DFT results

## glassy InGaZnO₄, O vacancy (charge +1; the missing O was bonded to 1 In, 1 Ga and 1 Zn; nearest metals Ga at 1.7 Å, Zn at 2.1 Å, In at 2.2 Å, Zn at 2.8 Å and Zn at 3.0 Å)
DFT-HSE06 results
remark: not checked against measurements; a learned potential made the glass
energy relative to the mean of the two neighbouring charge states (positive if this form is never stable): 0.84 eV